{"compound": "CaGeO₃ perovskite", "space_group": "Pnma, No. 62", "system": "biaxial ε_∥ = -0.75%, (100) plane", "method": "HSE06", "calculated lowest direct bandgap [eV]": 4.147}
{"compound": "CuAu-ordered CuAlSe₂", "space_group": "P4̄m2, No. 115", "method": "PET-OMAD-S (machine-learned potential)", "compression modulus [GPa]": 71, "measured": "CuAlSe2 (chalcopyrite, I-42d): bulk modulus = 84 GPa"}